First-principles data

With r2SCAN meta-GGA, we obtain for Ta2Mn (space group P21/m) an avg. NN distance at the Mn site (12 neighbors) of 2.800 Å.